First-principles data

* Cd$_5$S$_2$Te$_3$ (space group Imm2): Stillinger-Weber (force field) shear modulus (Hill average) 25.63 GPa, Young's modulus (Hill average) 65.41 GPa, Poisson's ratio (Hill average) 0.276, longitudinal speed of sound in a polycrystal 3.854 km/s, transverse speed of sound in a polycrystal 2.144 km/s, elastic Debye temperature 228.6 K
* SnRaLi$_2$Se$_4$ (space group I$\bar{4}$2m): PET-MAD-S 1.6 (machine-learned potential) shear modulus (Hill average) 14.34 GPa, Young's modulus (Hill average) 38.08 GPa, elastic constant C11 57.10 GPa, elastic constant C12 26.99 GPa, elastic constant C13 28.90 GPa, elastic constant C33 48.55 GPa
* Rb$_5$ClI$_4$ (space group Immm): PET-OMat-S (machine-learned potential) shear modulus (Hill average) 5.21 GPa, Young's modulus (Hill average) 13.25 GPa, Poisson's ratio (Hill average) 0.272, longitudinal speed of sound in a polycrystal 2.261 km/s, transverse speed of sound in a polycrystal 1.265 km/s, elastic Debye temperature 114.1 K
* YKTe$_4$ (space group P4/nbm): PET-OMat-S (machine-learned potential) shear modulus (Hill average) 14.83 GPa, Young's modulus (Hill average) 37.28 GPa, elastic constant C11 56.35 GPa, elastic constant C12 32.46 GPa, elastic constant C13 10.29 GPa, elastic constant C33 31.49 GPa
* KBr (space group R3m): r2SCAN shear modulus (Hill average) 7.88 GPa, Young's modulus (Hill average) 20.24 GPa, elastic constant C11 23.23 GPa, elastic constant C12 10.91 GPa, elastic constant C13 10.21 GPa, elastic constant C33 32.39 GPa [measured: KBr (Fm-3m): Young's modulus = 27 GPa; KBr (rocksalt, Fm-3m): shear modulus = 7.2 GPa]
* CuNi$_3$Pt$_2$ (space group P4/mmm): MACE-MPA-0 (machine-learned potential) shear modulus (Hill average) 83.81 GPa, Young's modulus (Hill average) 220.7 GPa, elastic constant C11 336.2 GPa, elastic constant C12 114.8 GPa, elastic constant C13 165.5 GPa, elastic constant C33 244.9 GPa
* Cd$_3$Zn$_3$NiMn (space group Amm2): PET-OMat-S (machine-learned potential) shear modulus (Hill average) 26.28 GPa, Young's modulus (Hill average) 66.59 GPa, highest zone-centre vibration of the computed cell 201.6 cm⁻¹, energy of mixing from MnNiZn6 and MnNiCd6 in the P4/mmm structure 69.24 meV/atom, Poisson's ratio (Hill average) 0.267, longitudinal speed of sound in a polycrystal 3.166 km/s
* CuNbO3 (space group P21/c): SevenNet-0 (machine-learned potential) shear modulus (Hill average) 39.25 GPa, Young's modulus (Hill average) 108.7 GPa, Poisson's ratio (Hill average) 0.385, longitudinal speed of sound in a polycrystal 5.961 km/s, transverse speed of sound in a polycrystal 2.582 km/s, elastic Debye temperature 384.4 K